Ag₃NSeO₃ [R3c] was studied in DFT (r2SCAN), where its bulk modulus B equals 54 GPa.
ZrCo₃Ga₂ [P3̄m1] was studied in DFT (r2SCAN), where its bulk modulus B equals 156 GPa.
CsCrP2O7 [P21/c] was studied in r2SCAN+U, where its bulk modulus B equals 68 GPa.
SrScPt2Zn2 [P-3m1] was studied in DFT (r2SCAN), where its bulk modulus B equals 78 GPa.
Within r2SCAN+rVV10, YAsS₄ [P1̄] is found to have a bulk modulus B of 22 GPa.
Within DFT (r2SCAN), TiGaAl₂ [I4/mmm] is found to have a bulk modulus B of 115 GPa.
CsV2OS2 [P4/mmm] was studied in DFT (r2SCAN), where its bulk modulus B equals 60 GPa.
Within DFT (r2SCAN), ScTaFeRu [P4mm] is found to have a bulk modulus B of 175 GPa.
SmCuPb [P6₃/mmc] was studied in DFT (r2SCAN), where its bulk modulus B equals 73 GPa.
Within DFT (r2SCAN), Pd₅Au₂Zn [I4/mmm] is found to have a bulk modulus B of 173 GPa.
Within r2SCAN+rVV10, PtBi₂Se [R3̄m] is found to have a bulk modulus B of 85 GPa.
Within r2SCAN+rVV10, ordered Hg₀.₁₂₅Cd₀.₈₇₅Te [F4̄3m] is found to have a bulk modulus B of 43 GPa.